First-principles data

crystal & system & functional & remark & result \\
\hline
amorphous Al$_{2}$O$_{3}$ film on amorphous SiO$_{2}$ & Al atom (bonded to 1 H at 1.63 Å and 3 O at 1.71 to 1.74 Å; bonded to the added H; 2.3 Å into the amorphous Al2O3 from the interface) at an O vacancy with added 2 H (charge 0; 2.2 Å into the amorphous Al2O3 from the interface) in a stack & r2SCAN ΔSCF on HSE06 geometries & atoms' shifts narrowly missed their lab check; one small model of the interface; the frozen core made Al's shifts 12% off in test molecules & Al 2p core-electron binding energy shift (ΔCEBE), zeroed at the interior average of the amorphous Al$_{2}$O$_{3}$ film without the defect -0.58 eV \\
Cl-substituted CdTe (F-43m, 6.25% Cl occupancy on the Te site, 9.0×10²⁰ cm⁻³) & periodically repeated neutral impurity, at the pure host's r2SCAN+rVV10 lattice constants, SOC not included & TASK on r2SCAN geometries & not checked against measurements; the mass is rough, as the band is strongly mixed & relative band velocity at E$_{F}$ (doped/undoped, with the dopant-array band-folding correction) 0.98 \\
Hf$_{0.5}$Zr$_{0.5}$O$_{2}$ in the orthorhombic Pbcn structure with 3.12% Ca and 6.25% Ta substitution on the cation sublattice & 0 GPa, Zr$_{15}$Hf$_{14}$Ta$_{2}$CaO$_{64}$ quasirandom supercell, single configuration & HSE06 on r2SCAN+rVV10 geometries & not checked against measurements & energy of the highest filled state with respect to the polar Pca2_1 phase's, with the anions as the alignment reference -0.32 eV; conduction band minimum relative to that of the polar Pca21 phase (aligned at the anions) 0.23 eV \\
decomposition of adsorbed Si(CH$_{3}$)$_{3}$(OC(CH$_{3}$)(CHC(CH$_{3}$)(O))) to adsorbed Si(CH$_{3}$)$_{2}$(OC(CH$_{3}$)(CHC(CH$_{3}$)(O))) and adsorbed CH$_{3}$ on Ni(111) & - & harmonic transition-state theory on optB88-vdW//rev-vdW-DF2 & the same calculation in rev-vdW-DF2 missed its lab check on barriers & log10 of the forward rate coefficient in s⁻¹ at 200 °C -0.1; log10 of the forward rate coefficient in s⁻¹ at 300 °C 2.0; log10 of the forward rate coefficient in s⁻¹ at 400 °C 3.5; log10 of the reverse rate constant in s⁻¹ at 300 °C, per site at unit coverages 0.3; log10 of the reactive sticking coefficient at 300 °C -1.4 \\
the gas-phase ligand exchange Cu(acac)2 + SiCl4 → Cu(acac)Cl + SiCl3OC(CH3)(CHC(CH3)(O)) & acac: acetylacetonate & transition-state theory with Eckart tunneling on PW6B95-D3(BJ)//ωB97X-D3(BJ) & not checked against measurements & log10 rate constant (cm3 molecule-1 s-1, 100 °C, high-P limit) -21.5; log10 rate constant (cm3 molecule-1 s-1, 200 °C, high-P limit) -20.2; log10 rate constant (cm3 molecule-1 s-1, 300 °C, high-P limit) -19.4; log10 rate constant (cm3 molecule-1 s-1, 400 °C, high-P limit) -18.8 \\
gallium monophosphide (GaP) & Zn–O complex (ZnGa–OP), Q = -1, S = 1/2, point group ~Cs & DD-PBE0 on HSE06 geometries & this charge is never the stable one & spin population summed over all Ga atoms 0.55 electrons; spin population summed over all O atoms 0.10 electrons; spin population summed over all P atoms 0.33 electrons; spin population summed over all Zn atoms 0.02 electrons \\
indium monophosphide (InP) & vacancy–C complex (VP–CP), charge +1, spin 1/2, about Cs symmetry, nucleus: In with 3 P at 2.53 to 2.54 Å, with the most spin & DFT-HSE06 & this charge is never the stable one; the isotropic part lacks core polarization & indium-115 isotropic HFC constant 585 MHz; b(¹¹⁵In) (A∥ = a + 2b) 74.2 MHz \\
amorphous In-Ga-Zn-O (In:Ga:Zn = 2:3:1) & Ga atom (bonded to 5 O; 3.59 Å from the defect) at an O vacancy (charge 0; the missing O was bonded to 1 In, 2 Ga and 1 Zn; nearest metals In at 1.6 Å, Ga at 1.7 Å, Ga at 2.3 Å, Zn at 2.8 Å and Ga at 3.4 Å) & DFT-r2SCAN & such values missed their lab check; a learned potential made the glass & ⁷¹Ga quadrupolar coupling constant C_Q 12.3 MHz; asymmetry parameter of the nuclear quadrupole interaction 0.79 \\